MoSn2S4Se2 (space group P-3m1) | r2SCAN+rVV10 | ΔE_f -0.5 eV atom⁻¹